| Formula | Space group | Method | Isotropic shear modulus μ (Hill approximation) [GPa] | Hill-averaged Young's modulus [GPa] | Poisson's ratio (Voigt–Reuss–Hill average) |
|---|---|---|---|---|---|
| monoclinic TlCdFCl2 | P21/m, monoclinic | rVV10 | 8.75 | 23.38 | 0.335 |